Computed values

## Ti2CoAl5 (P4/mmm), at 4.5 gigapascals
PBEsol results
electronic DOS in a window of about ±0.2 eV centered on the Fermi energy: 0.608 states/eV per atom
spin polarization ratio near the Fermi energy: -17.81 %
maximum atom-resolved spin moment: 0.669 μB
spin-orbit-induced magnetic anisotropy energy (positive for an easy axis): 0.001 meV/atom
magnetocrystalline anisotropy energy density (positive for an easy axis): 0.008 MJ/m³
orbital magnetic moment of the most magnetic element: 0.038 μB

## Sc2C (P-3m1), -2.25% biaxial strain in the (0001) plane
r2SCAN results
electronic DOS in a window of about ±0.2 eV centered on the Fermi energy: 0.711 states/eV per atom
mean magnitude of the group velocity on the Fermi surface: 2.286 10⁵ m/s
strain energy per atom: 14.96 meV/atom
average in-plane stress (tensile positive): -6.212 GPa

## Hf4Mo (C2/m)
mBEEF results
electronic DOS in a window of about ±0.2 eV centered on the Fermi energy: 0.993 states/eV per atom

## Sc3Mn2Pd (P4/mmm), lattice parameters set to Ti3Mn2Pd values
PBEsol results
electronic DOS in a window of about ±0.2 eV centered on the Fermi energy: 0.932 states/eV per atom
spin polarization ratio near the Fermi energy: -70.08 %
maximum atom-resolved spin moment: 1.285 μB

## Ti4Si3Ge (P2/m), +4.5% uniaxial strain along [100], other dimensions held
WC results
electronic DOS in a window of about ±0.2 eV centered on the Fermi energy: 0.626 states/eV per atom
strain energy per atom: 14.92 meV/atom
uniaxial stress σ (positive in tension): 6.446 GPa

## RuRh8 (I4/mmm), (001) biaxial strain, ε = -1%
r2SCAN results
electronic DOS in a window of about ±0.2 eV centered on the Fermi energy: 1.065 states/eV per atom
strain energy per atom: 4.585 meV/atom
average in-plane stress (tensile positive): -5.123 GPa

## BC2V6 (R-3), -0.5% biaxial strain in the (0001) plane
BEEF-vdW results
electronic DOS in a window of about ±0.2 eV centered on the Fermi energy: 0.807 states/eV per atom

## TiV2W (Immm), (100) biaxial strain, ε = -2%
HSE12s results
electronic DOS in a window of about ±0.2 eV centered on the Fermi energy: 1.073 states/eV per atom
mean magnitude of the group velocity on the Fermi surface: 3.450 10⁵ m/s
strain energy per atom: 8.155 meV/atom
average in-plane stress (tensile positive): -3.914 GPa

## AuCuZn2 (Pmmn), (001) biaxial strain, ε = -0.8%
r²SCAN+SOC results
electronic DOS in a window of about ±0.2 eV centered on the Fermi energy: 0.281 states/eV per atom

## Ni7Cu2 (P-31m), at 4 gigapascals
PBEsol results
electronic DOS in a window of about ±0.2 eV centered on the Fermi energy: 1.463 states/eV per atom
spin polarization ratio near the Fermi energy: -73.58 %
maximum atom-resolved spin moment: 0.553 μB

## Co4Cu5 (I4/mmm)
PBEsol results
electronic DOS in a window of about ±0.2 eV centered on the Fermi energy: 0.983 states/eV per atom
spin polarization ratio near the Fermi energy: -65.84 %
maximum atom-resolved spin moment: 1.486 μB

## Pb3HgTe4 (P4/mmm), at 2 gigapascals
vdW-DF-cx results
remark: doubtful: the average over energy may be far from the value at the Fermi level itself, and can even change the other way
electronic DOS in a window of about ±0.2 eV centered on the Fermi energy: 0.310 states/eV per atom

## ZrPt3 (Pm-3m), on the lattice of LaPt3
HSE06 results
electronic DOS in a window of about ±0.2 eV centered on the Fermi energy: 0.128 states/eV per atom

## TiFe3Al2 (P4/mmm), -1.2% biaxial strain in the (001) plane
AM05 results
electronic DOS in a window of about ±0.2 eV centered on the Fermi energy: 0.983 states/eV per atom
spin polarization ratio near the Fermi energy: -51.68 %
maximum atom-resolved spin moment: 0.925 μB

## Fe3Co3Pd2 (P4mm), at 9 GPa
TM results
electronic DOS in a window of about ±0.2 eV centered on the Fermi energy: 0.564 states/eV per atom
spin polarization ratio near the Fermi energy: -49.26 %
maximum atom-resolved spin moment: 2.866 μB

## Ta3Ru2 (R-3m)
r2SCAN results
electronic DOS in a window of about ±0.2 eV centered on the Fermi energy: 0.884 states/eV per atom

## K2Ag2CuPdS4 (Cm), on the lattice of K2Na2CuPdS4
HSE06 results
remark: doubtful: a control may not isolate what it is meant to, or may not be quite as described
electronic DOS in a window of about ±0.2 eV centered on the Fermi energy: 0.196 states/eV per atom

## AuIn2 (Fm-3m), +1.5% uniaxial strain along [111]
PBEsol results
electronic DOS in a window of about ±0.2 eV centered on the Fermi energy: 0.345 states/eV per atom
mean magnitude of the group velocity on the Fermi surface: 11.50 10⁵ m/s
strain energy per atom: 0.398 meV/atom
uniaxial stress σ (positive in tension): 0.679 GPa

## 1T-vanadium ditelluride, +1% uniaxial deformation along [0001], cell otherwise fixed
TM results
electronic DOS in a window of about ±0.2 eV centered on the Fermi energy: 0.754 states/eV per atom
mean magnitude of the group velocity on the Fermi surface: 2.259 10⁵ m/s
spin polarization ratio near the Fermi energy: 53.11 %
maximum atom-resolved spin moment: 1.199 μB

## Sr4Ni3P (Pmm2)
PBEsol results
electronic DOS in a window of about ±0.2 eV centered on the Fermi energy: 0.562 states/eV per atom

## BaAg2PbSSe3 (Cm), lattice parameters set to BaAg2GeSSe3 values
r2SCAN results
electronic DOS in a window of about ±0.2 eV centered on the Fermi energy: 0.556 states/eV per atom

## BaNi2Ga (P63/mmc)
PBEsol results
electronic DOS in a window of about ±0.2 eV centered on the Fermi energy: 0.573 states/eV per atom
modulus of rigidity (Hill average): 26.13 GPa
aggregate Young's modulus Y (VRH): 69.65 GPa
single-crystal elastic constant C11: 155.2 GPa
single-crystal elastic constant C12: 70.28 GPa
single-crystal elastic constant C13: 25.39 GPa

## AuSi4As2 (C2/m)
r²SCAN+SOC results
electronic DOS in a window of about ±0.2 eV centered on the Fermi energy: 0.270 states/eV per atom

## Zr3S4Te2 (P3m1)
vdW-DF2 results
electronic DOS in a window of about ±0.2 eV centered on the Fermi energy: 0.257 states/eV per atom